compound & symmetry & system & experimental value & functional & remark & result \\
\hline
gaseous Hf(NH2)3(NMe2) & - & name: triamido(dimethylamido)hafnium & - & ωB97X-D3(BJ) & - & zero-point energy 4.214 eV \\
diamond cubic Si & Fd-3m & Ge on Si's site next to interstitial N, charge -1, atom: Ge with 4 Si at 2.38 to 2.40 Å, part of the defect & - & PBEsol ΔSCF on r2SCAN geometries & such values missed their lab check; one k-point can split like atoms by about 0.3 eV & Ge 2p binding energy minus that of germanium substituting for silicon in charge state 0 -0.42 eV \\
CaF2 & Fm-3m & vacancy of Ca next to a vacancy of F, in its lowest form at each charge & - & HSE06 & the supercell may bias an open shell's anisotropy; not checked against measurements & change in defect formation energy at -1.5% volumetric strain under hydrostatic deformation, charge state 0 38 meV; change in defect formation energy at +1.5% volumetric strain under hydrostatic deformation, charge state 0 -54 meV; ΔE$_{f}$ at -2% biaxial strain in the (001) plane, lowest-energy defect orientation, q = 0 -30 meV; ΔE$_{f}$ at +2% biaxial strain in the (001) plane, lowest-energy defect orientation, q = 0 -246 meV; E$_{form}$(ε = -1%) − E$_{form}$(ε = 0), uniaxial σ ∥ [110], q = 0, lowest-energy orientation -10 meV; E$_{form}$(ε = +1%) − E$_{form}$(ε = 0), uniaxial σ ∥ [110], q = 0, lowest-energy orientation -42 meV \\
zircon-type hafnium(IV) silicate & - & Si-on-Hf antisite (SiHf), charge +2, spin 1, about C1 symmetry, nucleus: Si with 5 O at 1.70 to 1.91 Å and 1 Si at 2.52 Å, part of the defect, 2.68 Å from the atom with the most spin & - & r2SCAN on HSE06 geometries & a lower, rearranged state exists & Voronoi atomic spin population ρ -0.004 electrons \\
cubic columbium (Nb) & No. 229 & free-standing 1.15 nm thick (111) film, d = 12 ML, current parallel to [1-21], T = 300 K & - & r2SCAN & not checked against measurements; magnetic here, unlike the bulk, perhaps spuriously; functionals differ widely on its moments & ballistic conductance per unit width 5.11 G₀/nm; area-normalized ballistic conductance 0.344 ×10¹⁵ S/m²; ballistic conductance per unit area normalised by its bulk value 0.185; conductivity relative to bulk at the same constant relaxation time 0.0592; percentage of ballistic conductance from the spin channel that dominates transport 50 % \\
W_2 on clean Ta-terminated θ-TaN(0001) & - & lowest-energy structure found, unreacted with the surface & - & RPBE & the same calculation in r2SCAN+rVV10 missed its lab check & average adatom–adatom binding energy per atom of the cluster, isolated-adatom reference (positive = attractive) 0.41 eV; energy to remove one atom from the cluster as an isolated adatom 0.83 eV; energy per atom above the bulk-metal reference 1.25 eV; mean adsorption energy per atom relative to free atoms (positive = exothermic) 6.41 eV \\
gaseous LuI & - & name: lutetium monoiodide & - & ωB97M-V without VV10//ωB97X-D3(BJ) & not checked against measurements & static electronic polarizability (α$_{xx}$ + α$_{yy}$ + α$_{zz}$)/3 18.4 Å^3 \\
tetragonal YRh$_{2}$Si$_{2}$ & No. 139 & r²SCAN geometry & - & r2SCAN & - & v$_{F}$ (Fermi-surface average) 5.94 ×10⁵ m/s \\
NiI(g) + e⁻ → Ni⁻(g) + I(g) & - & - & - & B2GP-PLYP-D3(BJ)//ωB97X-D3(BJ) & not checked against measurements; includes a large, rough spin-orbit shift & thermodynamic threshold (T = 0 K) 1.92 eV \\
cubic zirconium(III) nitride (ZrN) & No. 225 & - & formation enthalpy = -87 kcal/mol (298 K) & r2SCAN+rVV10 on rescaled r2SCAN geometries & - & enthalpy of formation -2.0 eV/atom \\
gas-phase dissociation Fe(dmbd) → Fe + dmbd & - & dmbd: 2,3-dimethylbutadiene & - & ωB97M-V//ωB97X-D3(BJ) & not checked against measurements & bond dissociation energy D_0 0.66 eV \\
Si–O bond cleavage in SiF$_{3}$-OSiH$_{3}$ (a cluster model of SiO$_{2}$) by H$_{2}$PO$_{4}$⁻ in aqueous solution & - & 3 additional explicit H₂O, etchant at 1 mol L⁻¹, associative reaction path & - & ωB97M-V/SMD//B3LYP-D4 & this method missed its lab check & activation free energy at 25 °C (largest rise from the reactants or any earlier minimum) 28.5 kJ mol⁻¹; log10 of the reaction rate per bond in 1/s from the Eyring equation at 25 °C with 1 M etchant 7.8 \\
Y-doped polar orthorhombic Hf$_{0.5}$Zr$_{0.5}$O$_{2}$ (Pca2₁) with Y on 6.25% of cation sites and charge-compensating vacancies on 1.56% of O sites & - & Hf$_{15}$Zr$_{15}$Y$_{2}$O$_{63}$ SQS supercell, one configuration, matched to the polar phase's (001) plane at -3% biaxial strain, own lowest-energy orientation & - & PBEsol & not checked against measurements & ΔE vs. polar Pca21 film -59.2 meV per formula unit \\
oxygen vacancy (V_O) close to the interface between amorphous SiO$_{2}$ and amorphous InGaZnO$_{4}$ & - & 6.4 Å into the a-InGaZnO$_{4}$ from interface 1 & - & TASK & one site in one model; a metastable level in HSE06; the glass itself may hold the carrier; a nearby site is lower; a lower state of another sort isn't counted; a lower structure may be missing; the same calculation in HSE06 missed its lab check & thermodynamic transition level ε(+2/+1) relative to the valence band maximum of amorphous InGaZnO$_{4}$ 2.42 eV \\
germanium atom replacing sulfur in a free-standing 1T-HfS$_{2}$ monolayer & - & - & - & HSE06 & not checked against measurements & formation energy when neutral (from diamond-structure Ge and α-S) 4.79 eV \\
vitreous Si$_{4}$O$_{5}$N$_{2}$ & - & one CO2 molecule, at the bottleneck of one simulation cell, within a ring of 6 Si, 1 N and 5 O, centered 1.97 Å from the nearest atom of the unperturbed glass, shortest contact C···O 2.43 Å & - & r2SCAN+rVV10 & a learned potential made the glass; for the intact gas, which may also react with the glass & hop length 5.5 Å; maximum net displacement of a glass atom in the jump over the barrier 0.2 Å; E$_{m}$ of that single hop from its higher-energy site (coarser settings) 1.59 eV; ΔE‡ for that one hop from the deeper to the shallower site (coarser settings) 1.62 eV \\
gaseous RhCl(NH2)⁺ & - & triplet, cation of: amidochlororhodium & - & PBE0-D3(BJ)//ωB97X-D3(BJ) & the singlet is spin-contaminated, so the true gap is probably about twice this & electronic energy difference (singlet minus triplet) 0.09 eV \\
the gas-phase dissociation InMe2(NEt2)⁺ → InMe2⁺ + NEt2 & - & - & - & ωB97M-V//ωB97X-D3(BJ) & not checked against measurements & dissociation energy (T = 0 K) 1.74 eV \\
Zn-doped polar orthorhombic Hf$_{0.5}$Zr$_{0.5}$O$_{2}$ (Pca2₁) with Zn on 3.12% of cation sites and charge-compensating vacancies on 1.56% of O sites & - & (001) film with ε$_{xx}$ = ε$_{yy}$ = +2% in the film plane, one quasirandom Zr$_{16}$Hf$_{15}$ZnO$_{63}$ supercell, monodomain, index 1 for the long axis, index 3 for the polarization direction relative to fluorite & - & r2SCAN+rVV10 & - & clamped-ion contribution to the piezoelectric constant e33 0.56 C/m2; relaxed-ion minus clamped-ion piezoelectric constant e33 -2.51 C/m2; elastic constant C33 without internal-strain relaxation 413 GPa \\
rearranged form of amorphous SiO2 with free OH, after adsorbing 0.7 HF per nm² & - & reaction HF(g) → HF(surface, split or whole), 1.45 nm² cell & - & r2SCAN+rVV10 & not checked against measurements; a rebuilt layer, which a real surface needn't reach; its edge-sharing tetrahedra may be unusually reactive; one patch of a glass that a learned potential made & avg. reaction energy, zero to current coverage -2.35 eV \\
production of SiH$_{3}$O⁻ plus InCl$_{2}$ by dissociative attachment of a free electron to vapor-phase InCl$_{2}$(OSiH$_{3}$) & - & - & - & B2GP-PLYP-D3(BJ)//ωB97X-D3(BJ) & not checked against measurements & thermodynamic threshold (T = 0 K) 0.52 eV \\
Sc substituting for Al paired with an N vacancy at the 180° domain wall on (10-10) in wurtzite AlN & - & {10-10} inversion domain boundary, IDB* structure, charge state q = +1, defect at (0.333, 0.667, 0) and (0.333, 0.667, 0.5) in fractions of the nonpolar parent cell, defect coverage one per 93 Å² & - & HSE06 on r2SCAN+rVV10 geometries & not checked against measurements; uncorrected for its images' field, which can attract the wall & E$_{b}$ to the domain wall (positive if attractive) 0.235 eV; absolute energy difference between the two domains 0.204 eV \\
single In impurity atom in low-density glassy SiO$_{2}$ & - & mean of per-cell minimum-energy sites & - & PBEsol on r2SCAN geometries & not checked against measurements; the glass is a bond-switching model & (+/0) defect level above the top of the valence band 4.64 eV \\
Ru (0001), bare & - & reaction RuO4 → RuO3* + O* at a full inhibitor layer of 1,2,4-triazole (bound by triazole → C2H3N3*; 3.8 per nm²), 1.57 nm² of surface per supercell & - & r2SCAN+rVV10 & not checked against measurements & energy of the adsorbed products relative to the separated reactants -2.61 eV \\
amorphous Si2N2O & - & reaction Si-O + NH3 → Si-NH2 + H-O of one molecule with one Si-O bond, at one 1.64 Å bond picked as typical, with the attacked Si bonded to 1 O and 3 N, and the leaving O to 2 Si at an angle of 114° to the bond & - & rev-vdW-DF2 on r2SCAN+rVV10 geometries & barely checked against measurements; a learned potential made the glass; other bonds change too; probably about 0.2 eV too low, to judge by coupled cluster on molecules; includes the molecule's move from another atom, where it may react more easily; the attacked bond doesn't fully break & energy barrier relative to the most stable pre-reaction complex at the bond 2.36 eV \\
a single Cu adatom on Mo(110) with Ta in a quarter of its top layer & - & - & - & RPBE & the same calculation in r2SCAN+rVV10 missed its lab check on metal adatoms; the added element's arrangement is assumed & E$_{ad}$, free-atom reference (negative for exothermic adsorption) -3.030 eV \\
monoclinic hafnium dioxide & No. 14 & H–S defect pair (H$_{\mathrm{i}}$–S$_{\mathrm{O}}$), charge +3, at a 3-fold site of O, C1 symmetry, atom: the defect's H, with 1 O and 1 Hf as neighbours & - & r2SCAN & - & on-site force constant along the stiffest axis (all other atoms fixed) 43.2 eV/Å²; on-site force constant along the intermediate principal axis (all other atoms fixed) 2.96 eV/Å²; lowest eigenvalue of the single-atom Hessian (all other atoms frozen) 2.22 eV/Å²; harmonic zero-point energy difference (H minus D) 90 meV \\
an isolated pair of neutral Be and Os atoms & - & lowest electronic state found, classical scattering by the repulsive part of the potential, Os striking Be at rest, by laboratory energy & - & scalar-relativistic r2SCAN & not checked against measurements & −(1/N)(dE/dx)_n at E = 2211 eV 447 eV Å²; −(1/N)(dE/dx)_n at E = 6632 eV 763 eV Å²; −(1/N)(dE/dx)_n at E = 22108 eV 1200 eV Å²; −(1/N)(dE/dx)_n at E = 66324 eV 1600 eV Å² \\
splitting of the silicon model compound Si(OH)$_{3}$-SiH$_{3}$ at the Si-Si bond by the HF$_{2}$⁻ anion in water & - & 6 additional explicit H₂O, etchant at 1 mol L⁻¹, associative reaction path & - & ωB97M-V/SMD//B3LYP-D4 & this method missed its lab check & activation free energy at 25 °C (largest rise from the reactants or any earlier minimum) 63.4 kJ mol⁻¹; log10 of the reaction rate per bond in 1/s from the Eyring equation at 25 °C with 1 M etchant 1.7; log k$_{2}$ (Eyring, per bond, k$_{2}$ in M⁻¹ s⁻¹, 25 °C, infinite dilution) 1.7 \\
bare C54-TiSi2(001) & - & C atom (bonded to 3 H and C; 3.4 Å above the adsorbate-free surface's top heavy atom) of intact adsorbed AlEt3, coverage 0.64 per nm² & - & RPBE ΔSCF on r2SCAN+rVV10 geometries & not checked against measurements; the thin slab distorts; the surface is metastable, as it has a lower form & core-level C 1s binding-energy shift (relative to C bonded to 3 H and C in gaseous AlEt3, after adding the adsorbate-free surface's work function) -1.58 eV \\
the gas-phase dissociative electron attachment e⁻ + Ti(allyl)Cl3 → Ti(allyl)Cl2⁻ + Cl & - & - & - & B2GP-PLYP-D3(BJ)//ωB97X-D3(BJ) & not checked against measurements; a ground state's spin is unsure & thermodynamic threshold (T = 0 K) 2.18 eV \\
near-interfacial O_i defect in an a-HfO$_{2}$/a-In$_{3}$GaZn$_{2}$O$_{8}$ stack & - & 0.4 Å into the amorphous In3GaZn2O8 from interface 1, bonded to 1 Hf + 1 O + 2 Zn at charge 0, bonded to 2 In + 2 Zn at charge -2 & - & TASK & one site in one model; the glass itself may hold the carrier; not converged with the cell's size; the same calculation in HSE06 missed its lab check & thermodynamic transition level ε(0/-2) relative to the valence band maximum of amorphous In$_{3}$GaZn$_{2}$O$_{8}$ 0.45 eV \\